Calculated properties

Calculations on orthorhombic ScPdCu (space group Cmcm) with PBEsol yield a polycrystalline P-wave velocity of 4.940 km s⁻¹, a transverse acoustic velocity vT in polycrystalline form of 2.342 km s⁻¹ and a Debye temperature from elastic constants of 311.9 K.